Computed values

compound  space group  system  method  remark  result
HfZr$_{3}$O$_{8}$  R-3m  -  DFT-r2SCAN  -  harmonic average of the effective mass of holes over crystal directions 0.713 m_e
Mg$_{2}$HfGeO$_{6}$  R3  -  DFT-r2SCAN  doubtful  harmonic average of the effective mass of holes over crystal directions 1.685 m_e
C$_{2}$H$_{9}$N$_{4}$O$_{4}$P  Cc  at 2 gigapascals  r2SCAN+D3(BJ)  doubtful  harmonic average of the effective mass of holes over crystal directions 4.298 m_e
K$_{2}$CaH$_{4}$  I4/mmm  -  TPSS  doubtful  harmonic average of the effective mass of holes over crystal directions 2.791 m_e
cubic Ba2BiTaO6  Fm-3m  -  TPSS  -  harmonic average of the effective mass of holes over crystal directions 0.364 m_e
SbAlBr$_{6}$  C2/m  -  r2SCAN+rVV10  doubtful  harmonic average of the effective mass of holes over crystal directions 2.222 m_e
GeH3Cl  Cmc21  at 4 GPa  r2SCAN+D3(BJ)-ATM  doubtful  harmonic average of the effective mass of holes over crystal directions 0.975 m_e
CdZn5S6  R3  +3% uniaxial strain along [11-20]  DFT-PBEsol  -  harmonic average of the effective mass of holes over crystal directions 0.419 m_e; elastic strain energy 4.552 meV per atom; stress along the uniaxial loading direction (positive for tension) 2.552 GPa
InAl$_{2}$Ga$_{2}$Sb$_{5}$  P1  -  DFT-r2SCAN  -  harmonic average of the effective mass of holes over crystal directions 0.127 m_e; ΔE relative to the Imm2 configuration -0.695 meV per atom
β-lead monoxide  -  at 1 gigapascals  rev-vdW-DF2  -  harmonic average of the effective mass of holes over crystal directions 1.946 m_e
Ga$_{2}$SeTe$_{2}$  Imm2  under uniaxial strain of +2.25% in the [100] direction  DFT-r2SCAN  doubtful  harmonic average of the effective mass of holes over crystal directions 0.423 m_e
BeSe (beryllium selenide)  P6$_{3}$/mmc  at 4 gigapascals  HLE16  -  harmonic average of the effective mass of holes over crystal directions 0.422 m_e